Calculated properties

formula  symmetry  case  functional  remark  result
C2F4⁻ + F dissociation channel of electron attachment to an isolated C2F5 molecule  -  parent molecule: pentafluoroethyl radical  PBE0-D3(BJ)//ωB97X-D3(BJ)  not checked against measurements  minimum energy thermochemically required for the reaction at 0 K 3.20 eV
gas-phase dissociation TiCl4(OMe2)⁺ → TiCl4 + Me2O⁺  -  -  ωB97M-V//ωB97X-D3(BJ)  not checked against measurements  dissociation energy at 0 K 0.45 eV
bare GaAs(110) surface  -  Mo atom (in ClMoO2; bonded to 2 O and Cl, and to As of the surface) of the adsorbed product of the step MoO2Cl2 → MoO2Cl* + Cl*, areal coverage of 0.74 per square nanometer  HSE06 ΔSCF on r²SCAN+rVV10 geometries  its lab check passed, but had no case like this; its calibration, in a metal, may not carry over; the product may have lower forms; less sure, as electrons probably drifted into a level that the hole pulls down; functionals disagree widely; less sure for a transition metal in a compound  Mo 3d5/2 core-level binding energy (CLBE, from the surface's pre-adsorption vacuum level, aligned to one measured peak) 236.46 eV
cubic MgO  No. 225  PKA on the O sublattice, single 20.6 eV recoil event in a 184-atom cell at 0 K, 6-fold Mg coordination, launched ~3° from [110] and 44° from the vector to a bonded neighbour, initial line of flight passing 0.2 Å from the O atom 3.0 Å ahead  RPBE on r²SCAN geometries  not checked against measurements  excess potential energy ΔE_pot over the pristine lattice at the trajectory's highest-energy snapshot 16.05 eV
oxygen vacancy near the a-SiO2/a-InGaZnO4 interface  -  site in the amorphous SiO2 film, 4.1 Å off interface 1, CN = 2 (Si)  HSE06  one site in one model; this method missed its lab check  Fermi-contact term A_iso for Si-29, atom of highest spin density, q = +1 -1280.2 MHz
isolated neutral P–Co diatomic system  -  lowest potential curve found, separated-atom asymptote set to zero  scalar-relativistic ωB97M-V  not checked against measurements  pair interaction energy at an interatomic distance of 0.5 Å 796.0 eV; pair interaction energy at an interatomic distance of 0.6 Å 459.9 eV; pair interaction energy at an interatomic distance of 0.7 Å 270.1 eV; pair interaction energy at an interatomic distance of 0.8 Å 153.8 eV; pair interaction energy at an interatomic distance of 0.9 Å 88.91 eV; pair interaction energy at an interatomic distance of 1 Å 53.18 eV
a-SiO2 slab with 4.1 surface OH per nm²  -  HfCl4 adsorbed on a full inhibitor layer of (dimethylamino)trimethylsilane (bound by SiMe3(NMe2) + H* → SiC3H9* + C2H7N; 2.8 per nm²), in-plane cell area 1.45 nm², pressure of the gas 10 Pa  transition-state theory on rev-vdW-DF2//r²SCAN+rVV10  not checked against measurements; one patch of a glass that a learned potential made; the slab has a lower form; with estimated vibrations  log10 of the equilibrium fractional coverage of the molecular (non-dissociated) precursor state at 250 °C, ignoring its reactions -9.7
interstitial O in amorphous In-Ga-Zn oxide (In:Ga:Zn = 1:1:4)  -  at a site where it rests at charge 0 as a peroxide ion, with O bonded to Zn at 2.00 Å, In at 2.23 Å, and O bonded to Zn at 1.97 Å, Zn at 1.98 Å  DD-PBE0  a learned potential made the glass; not checked against measurements, and a related check on crystals missed; a single hole may be bound too weakly; one site in one model; includes a lasting rearrangement of the glass; a lower form of another sort isn't counted  effective electron correlation energy (U) -0.62 eV
CH2C_ad → CHC_ad + H_ad on δ-Ni2Si (100) (Ni-terminated, axes b < a < c)  -  -  r²SCAN+rVV10//rev-vdW-DF2  the same calculation in rev-vdW-DF2 missed its lab check  activation energy from the adsorbed reactant 1.19 eV
adlayer of CH2CHCH2 on the Si-terminated (111) surface of NiSi2  -  cell cross-section 1.15 nm^2  rev-vdW-DF2  the surface itself rearranges; a forced packing, past saturation  work function Φ at 8.7 nm⁻² 3.94 eV; mean Bader partial charge summed over each adsorbate, at 8.7 adsorbates per square nanometer -0.60 e; work function Φ at 9.5 nm⁻² 3.84 eV; mean Bader partial charge summed over each adsorbate, at 9.5 adsorbates per square nanometer -0.65 e
ceria (CeO2)  -  Si(i)  r²SCAN with HSE06 band edges + a polaron self-interaction correction  a lower state may be missing; an unsure finite-size correction  0–0 transition energy for hole capture starting from charge state +3 2.90 eV; Franck–Condon shift for hole capture at charge +3 0.56 eV; average vibrational quantum for hole capture by a center of charge +3 65 meV; lower bound on the Huang–Rhys factor S for hole capture in charge state +3 8.7; classical NMP hole-capture barrier (initial charge state +3) 2.45 eV; full width at half maximum of the emission band at 300 K for hole capture at charge +3 0.49 eV
near-interface N vacancy in Si3N4/Si(111)  -  site in the amorphous Si3N4 film, 2.9 Å off interface 2, CN = 3 (Si)  HISS  one site in one model; one charge is only metastable; includes a wider rearrangement of the stack; the same calculation in HSE06 missed its lab check  0/-1 trap level above the silicon valence band edge -0.76 eV
amorphous InGaZnO4 of low density (5.53 g/cm³)  -  O atom (bonded to 1 Ga and 2 Zn; 2.88 Å from the defect) at an O vacancy (charge 0; the missing O was bonded to 1 Ga and 2 Zn; nearest metals Zn at 1.7 Å, Ga at 1.9 Å, Zn at 2.5 Å, Zn at 3.3 Å and Ga at 3.8 Å)  r2SCAN  not checked against measurements; a learned potential made the glass; it may ionize in a larger cell; with the core hole its sign may differ  initial-state O 1s core-level shift (CLS) from the mean O binding energy in the defect-free film -0.72 eV; initial-state chemical shift of the O 1s XPS binding energy from the same atom's defect-free value -0.12 eV
free-standing (10-11) film of 4 cation layers cut from hexagonal (P-3m1) La2O3  -  indexing cell: 3.9 × 3.9 × 6.1 Å, adsorbates: none  r²SCAN+rVV10  not checked against measurements  CN_eff (cation layer 1 from the surface, two-face average) 4.7; CN_eff (cation layer 2 from the surface, two-face average) 6.2
product complex of the gas-phase ligand exchange ZnCl2 + Zn(C2H5)2 → Zn(C2H5)Cl + Zn(C2H5)Cl  -  2S+1 = 1  r²SCAN-D4//ωB97X-D3(BJ)  not checked against measurements  ΔH(298 K) relative to separated reactants -123.0 kJ mol⁻¹
gas-phase dissociative electron attachment e⁻ + MoO2Cl(OEt) → MoO2(OEt) + Cl⁻  -  -  ωB97M-V//ωB97X-D3(BJ)  not checked against measurements  minimum energy thermochemically required for the reaction at 0 K 0.62 eV
diamond-cubic Ge  -  Pb(Ge), neutral charge state, defect density 1×10²⁰ cm⁻³  HSE06 (partly with r²SCAN force constants) + T-matrix and Boltzmann transport  the same calculation in r2SCAN missed its lab check  average phonon-defect scattering rate at 0.5 THz due to force-constant changes only 0.0045 ns⁻¹; average phonon-defect scattering rate at 1 THz due to force-constant changes only 0.079 ns⁻¹; average phonon-defect scattering rate at 1.5 THz due to force-constant changes only 0.76 ns⁻¹; average phonon-defect scattering rate at 2 THz due to force-constant changes only 30 ns⁻¹; average phonon-defect scattering rate at 3 THz due to force-constant changes only 23 ns⁻¹; average phonon-defect scattering rate at 4 THz due to force-constant changes only 6.1 ns⁻¹
reaction ScCp2* + AlH(CH3)2Cl* → Sc(CH3)Cp2* + AlH(CH3)Cl* on Al/Sc-terminated Al3Sc(111)  -  -  rev-vdW-DF2  this method missed its lab check; only an estimate, as no saddle converged  ΔE‡ from the separately adsorbed reactants 1.13 eV
polar orthorhombic (Pca21) ZrO2 with Al on 6.25% of the cation sites and Ta on 6.25% of the cation sites  -  (001) film at -2% biaxial strain, one quasi-random Zr28Al2Ta2O64 cell, single domain, axis 1 the long one and 3 along the polarization as counted from fluorite  PBEsol  not checked against measurements  C11 407 GPa; C22 375 GPa; C33 395 GPa; C23 145 GPa; C13 126 GPa; C12 178 GPa
bixbyite In2O3  -  Cr(In), defect charge +1, spin quantum number 1, In lattice site coordinated to 6 O, ⟨d⟩ = 2.19 Å, point symmetry approx. C2  DD-PBE0 on HSE06 geometries  -  spin population summed over all Cr atoms 2.06 electrons; spin population summed over all In atoms 0.03 electrons; spin population summed over all O atoms -0.09 electrons
zinc-blende InSb  -  N(i), chemical potentials referenced to the elemental phases  rev-vdW-DF2 with HSE06 band edges  an unsure finite-size correction; a lower state may be missing; not checked against measurements  formation energy with the Fermi level at midgap 2.66 eV; preferred defect charge q with the electron chemical potential at mid-gap 1 e
gaseous Os(CO)5  -  -  PBE0-D3(BJ)  -  permanent dipole moment 0.00 D; E(HOMO) -7.21 eV; calculated E_LUMO − E_HOMO 5.57 eV; E_ZPE 110.6 kJ mol⁻¹; standard absolute molar entropy, 298 K 440 J/(mol K); harmonic frequency of the strongest IR band 2094 cm⁻¹
rutile SnO2  No. 136  vacant O lattice site, direction-averaged, q = +2, n_def = 1e20 cm⁻³, carrier-phonon scattering not included  r²SCAN + T-matrix and Boltzmann transport  this method missed its lab check on dopants that give free carriers; the defect's scattering is probably a little low; a lower structure may have been missed; this charge state may not be the stable one  lattice thermal conductivity at 300 K with a boundary scattering length of 20 nm 10.1 W m-1 K-1; lattice thermal conductivity at 300 K with a boundary scattering length of 100 nm 17.5 W m-1 K-1; lattice thermal conductivity at 300 K with a boundary scattering length of 1000 nm 26.4 W m-1 K-1
wurtzite AlN  -  B(Al)-V(Al), charge -3, atom: B with 4 N at 1.50 to 1.76 Å, part of the defect  r²SCAN ΔSCF  such values missed their lab check, which had only other elements  B 1s core-level binding energy shift relative to substitutional B on the Al site in charge state 0 -1.77 eV; B 1s initial-state CLS vs. B_Al (q = 0) -1.80 eV; final-state contribution to the B 1s core-level shift relative to B on the Al site in charge state 0 0.03 eV